First-principles data

- PdNiLu2 in P4/mmm, #123, wavelength: 633, thickness: 10: r²SCAN, for the best-conducting or the mean polarisation (remark: above a zero of ε1 at 2.62 eV that is too damped to count) energy of the lowest plasmon for the best-conducting or the mean polarisation 12.55 eV
- NiTaP in Pnma, #62: r²SCAN, for the best-conducting or the mean polarisation (remark: above a zero of ε1 at 0.25 eV that is too damped to count) energy of the lowest plasmon for the best-conducting or the mean polarisation 22.95 eV
- YCo2B2 in I4/mmm: r²SCAN+rVV10, for the best-conducting or the mean polarisation (remark: above a zero of ε1 at 2.36 eV that is too damped to count) energy of the lowest plasmon for the best-conducting or the mean polarisation 14.51 eV
- YPd2Bi in Fm-3m: r²SCAN, for the best-conducting or the mean polarisation (remark: above a zero of ε1 at 0.60 eV that is too damped to count) energy of the lowest plasmon for the best-conducting or the mean polarisation 12.26 eV
- Rh3YC in Pm-3m, #221: r²SCAN, for the best-conducting or the mean polarisation energy of the lowest plasmon for the best-conducting or the mean polarisation 7.62 eV
- NbSr2O4 in P4/mmm, #123, wavelength: 633, thickness: 10: r²SCAN+rVV10, for the best-conducting or the mean polarisation energy of the lowest plasmon for the best-conducting or the mean polarisation 1.92 eV, photon energy at which transitions between bands give an ε2 of 1 for the best-conducting or the mean polarisation 4.34 eV
- LiSb in P4/mmm, #123: r²SCAN, for the best-conducting or the mean polarisation energy of the lowest plasmon for the best-conducting or the mean polarisation 3.83 eV
- Cu3Te2Se in Cmcm, #63: r²SCAN+rVV10, for the best-conducting or the mean polarisation energy of the lowest plasmon for the best-conducting or the mean polarisation 2.41 eV
- NaCaTa2O6 in Cmmm: r²SCAN+rVV10, for the best-conducting or the mean polarisation energy of the lowest plasmon for the best-conducting or the mean polarisation 2.17 eV
- In6Hg2Ba in P4/mmm, #123: r²SCAN+rVV10, for the best-conducting or the mean polarisation energy of the lowest plasmon for the best-conducting or the mean polarisation 10.17 eV
- Al3GaNi3Si2 in I-4m2, #119: r²SCAN, for the best-conducting or the mean polarisation energy of the lowest plasmon for the best-conducting or the mean polarisation 2.12 eV
- Pb3CuZr5 in P63/mcm, #193: r²SCAN, for the best-conducting or the mean polarisation (remark: above a zero of ε1 at 1.82 eV that is too damped to count) energy of the lowest plasmon for the best-conducting or the mean polarisation 16.06 eV
- SnZnPt in F-43m, #216, wavelength: 633, thickness: 10: PBEsol, for the best-conducting or the mean polarisation (remark: above a zero of ε1 at 2.59 eV that is too damped to count) energy of the lowest plasmon for the best-conducting or the mean polarisation 14.30 eV
- NiYP in P63/mmc, #194: r²SCAN, for the best-conducting or the mean polarisation energy of the lowest plasmon for the best-conducting or the mean polarisation 17.04 eV
- Sn2Mg2Ba in P4/nmm, #129, wavelength: 633, thickness: 10: r²SCAN+rVV10, for the best-conducting or the mean polarisation (remark: above a zero of ε1 at 1.38 eV that is too damped to count) energy of the lowest plasmon for the best-conducting or the mean polarisation 11.23 eV
- LuCaC4 in C2/m, #12: r²SCAN, for the best-conducting or the mean polarisation energy of the lowest plasmon for the best-conducting or the mean polarisation 2.41 eV